| compound | system | functional | remark | result |
|---|---|---|---|---|
| SiH2SiH2 on Si-terminated MnP-type RhSi(011), axes b < a < c | - | rev-vdW-DF2 | some starts fell apart, so it may be short-lived | d(Si_ads–Rh_surf), shortest 2.40 Å; nearest-neighbor distance from adsorbate Si to surface Si 2.79 Å; d(H_ads–Rh_surf), shortest 1.78 Å; r_max(Si–H), adsorbate-internal bonds 1.68 Å; silicon–silicon bond length in the adsorbate 2.39 Å |
| gas-phase ion-pair formation e⁻ + Nb(NtBu)(NEt2) → Nb(NtBu)⁻ + NEt2⁺ (rearranged) + e⁻ | - | PBE0-D3(BJ)//ωB97X-D3(BJ) | not checked against measurements; a ground state's spin is unsure | 0 K thermochemical limit for the reaction 7.62 eV |
| Si40O70 model of amorphous SiOₓ with x = 1.75 | reaction Si-O + NH3 → Si-NH2 + H-O of one molecule with one Si-O bond, single typical site: bond length 1.61 Å, Si under attack with 4 O neighbors, departing O with 2 Si neighbors and a bond angle of 142° | rev-vdW-DF2 on r2SCAN+rVV10 geometries | barely checked against measurements; the glass is a bond-switching model; probably about 0.2 eV too low, to judge by coupled cluster on molecules | TS energy (relative to the isolated molecule and bare glass) 1.63 eV |
| the reaction CH2C(O)O* → CHC(O)O* + H* on Rh(111) | - | RPBE//rev-vdW-DF2 | not checked against measurements | reaction energy relative to isolated adsorbed species, without coadsorbate interactions 0.11 eV |
| Mo(110) (clean surface) | ordered monolayer of the phosphonic acid C12H11O3P (R-PO(OH)2 → RPO3H* + ½ H2, R = biphenyl-4-yl) | BEEF-vdW on rev-vdW-DF2 geometries | this kind of calculation missed its lab check | grafting density σ with minimum energy per molecule (σ = 3.58, 4.09 or 4.77) 4.77 molecules/nm² |
| gas-phase dissociation Te(OH)(OiPr) → Te(OH) + OiPr | - | PBE0-D3(BJ)//ωB97X-D3(BJ) | not checked against measurements | bond strength (BDE, 0 K) 2.32 eV |
| CH3OH adsorbed on Si-terminated tetragonal WSi2(112) | - | rev-vdW-DF2 | - | ΔE_ZPE,ads 0.05 eV; sum of net atomic Bader charges over the adsorbate -0.04 e; ΔΦ upon adsorption (1 adsorbate per 1.24 nm²) -0.83 eV; top harmonic vibrational frequency of the adsorbed species 3465 cm⁻¹ |
| clean Si(001)-2×1 terminated by a monolayer of Ge | reaction Ga (second layer) + Ge (top layer) → Ga (top layer) + Ge (second layer) (direct exchange between the top two layers; the two bonded atoms swap places directly, with no adatom or vacancy to help), 2.36 nm² supercell | r2SCAN+rVV10 | not checked against measurements | reaction energy, E(products) − E(reactants) -0.43 eV; reaction energy to the product at the most stable site found -0.50 eV |